DFT results

Al5Ag2Ni(11-20) surface in R3m, film 7.1 angstroms in thickness by HSE12 (remark: doubtful: the cells may differ in a second way, such as a distortion that only some of them made, so their differences needn't come from the stated change) => vacuum work function 4.1 eV
TiSiGe in Fdd2 by DFT-PBEsol => N(E) within ~0.2 eV of EF 0.367 states/eV per atom